Cd2TeSe [P-4m2] by r²SCAN+rVV10 → heat of formation -0.6 eV atom⁻¹
AlTa3C4 [Pm-3m, cubic] by DFT (r2SCAN) → net magnetic moment μ 0.0 Bohr magnetons per atom
VYO3 [Pnma, orthorhombic], double counting: following, kelvin: 600 by r²SCAN+DMFT at 600 K → smaller of the magnetic-ion shares of the valence and conduction band edge states in DMFT, taken as 0 when no gap exists or a wide band sets it 84 %
Tl4SnSe3 [I4/mcm] by hybrid DFT (HSE06) (remark: without spin-orbit coupling) → calculated energy gap 0.0 eV
AlGa2N3 (1 0 0) surface [Cmc21, orthorhombic] by DFT (r2SCAN) → surface formation energy 2.0 J/m2
cubic Na3SbSe4 (3 2 1) surface by r²SCAN+rVV10 → surface formation energy 0.5 J/m2
Ga2CdSe4 [I4/m, tetragonal] by r²SCAN+rVV10 → net magnetic moment μ 0.0 Bohr magnetons per atom
Nb2Hg2O7 pyrochlore by DFT (r2SCAN) → net magnetic moment μ 0.0 Bohr magnetons per atom